* Pt3Bi4Te2 (P31m), (10-10) surface, 12.2 Å film: r²SCAN work function 4.72 eV
* MgPd6Ag5 (Cmmm), (010) surface, 18.0 Å film: MS0 work function 4.72 eV
* Zr3Mn2Zn (P4/mmm), (101) surface, 6.0 Å film: PBEsol work function 3.73 eV
* tetragonal Sc₂PdAg intermetallic (P4/mmm, No. 123), (110)-oriented surface, d_slab = 14.1 Å: r²SCAN work function 3.55 eV
* BiSbSeTe₂, germanium replacing antimony (Ge(Sb)) in a sheet, site fraction 1/7: PBEsol (remark: doubtful) work function 5.11 eV
* HfMoSn2Se8, Bi substituting for Sn in a sheet, 1 in 6: r²SCAN (remark: doubtful: a reported test of magnetic order or of stability may not show what is said of it) work function 5.40 eV
* tetragonal Sc₂NiAl intermetallic (P4/mmm, No. 123), (110)-oriented surface, d_slab = 9.1 Å: r²SCAN work function 3.76 eV
* PdAl2 (Fm-3m), (110) surface, 10.4 Å film: PBEsol work function 4.55 eV
* rhombohedral Ta₂BSe₂ (R-3m, No. 166), atomically thin sheet, N = 2 layers: TASK (remark: doubtful) work function 5.13 eV
* D1a WNi₄(101) surface, d_slab = 11.9 Å: r2SCAN+rVV10 work function 4.85 eV
* tetragonal Mg₂Au₃Bi intermetallic (P4/mmm, No. 123), (101)-oriented surface, d_slab = 9.5 Å: r2SCAN+SOC work function 3.92 eV
* trigonal TaMo₅ intermetallic (P-3m1, No. 164), (10-10)-oriented surface, d_slab = 15.5 Å: MS0 work function 4.01 eV
* TaIr5 (Cmmm), (010) surface, 11.6 Å film: r2SCAN+rVV10 work function 5.08 eV
* Ni8Cu (I4/mmm), (110) surface, 5.2 Å film: PBEsol work function 5.05 eV
* hexagonal hafnium molybdenum nitride HfMo₂N₃(10-10) surface (P6₃22, No. 182), d_slab = 13.0 Å: r²SCAN (remark: doubtful: the differences between the cells may be largely numerical noise or rounding) work function 3.39 eV
* orthorhombic scandium indium nitride Sc₂InN(001) surface (Cmcm, No. 63), d_slab = 11.2 Å: AM05 work function 3.03 eV
* monoclinic MnSbTe(001) surface (P2₁/c, No. 14), d_slab = 8.9 Å: PBEsol (remark: doubtful) work function 4.66 eV
* Ta2NbMo8 (C2/m), (001) surface, 20.5 Å film: r²SCAN work function 3.71 eV
* tetragonal V₇Pt intermetallic (I4/mmm, No. 139), (100)-oriented surface, d_slab = 8.4 Å: TASK work function 4.42 eV
* rutile RuO₂(110) surface, d_slab = 9.5 Å: HSE06 work function 5.92 eV [experiment: RuO2 (P42/mnm): work function = 5.1 eV]
* NiAg2Cu4 (R3m), (11-20) surface, 5.3 Å film: PBEsol work function 4.44 eV
* orthorhombic copper tin telluride Cu₂SnTe₃(100) surface (Imm2, No. 44), d_slab = 8.6 Å: r2SCAN+SOC work function 5.09 eV
* cubic IrRh₃ intermetallic (Pm-3m, No. 221), (111)-oriented surface, d_slab = 6.6 Å: optB88-vdW work function 5.24 eV
* orthorhombic CrIrCo₂ intermetallic (Cmcm, No. 63), (001)-oriented surface, d_slab = 4.0 Å: HSE03 (remark: doubtful) work function 4.67 eV
* tetragonal TaW₄Ir₅ intermetallic (P4/mmm, No. 123), (110)-oriented surface, d_slab = 3.9 Å: optB88-vdW work function 4.37 eV
* Sc₅Si₂Te₂, slab model of the (001) surface, thickness: approx. 11 Å, indexing: ordered cell, substitution: La for outermost Sc: r²SCAN work function 2.31 eV
* orthorhombic cobalt nickel germanide CoNiGe₂(010) surface (Pmn2₁, No. 31), d_slab = 5.3 Å: PBEsol work function 4.73 eV
* orthorhombic Y₃Ni intermetallic (Pnma, No. 62), (100)-oriented surface, d_slab = 10.2 Å: r²SCAN work function 2.75 eV
* B2 OsAl(110) surface, d_slab = 8.5 Å: r2SCAN+rVV10 work function 4.97 eV
* rhombohedral platinum palladium germanide PtPd₂Ge₄(11-20) surface (R-3m, No. 166), d_slab = 5.9 Å: PBEsol work function 4.70 eV
* Mg2PtPd3 (Cmmm), (100) surface, 6.0 Å film: HSE06 work function 4.40 eV
* Sr₄In₂Ga intermetallic, slab model of the (10-11) surface, slab thickness of about 14 Å, surface indexed in the ordered cell: HSE06 work function 2.86 eV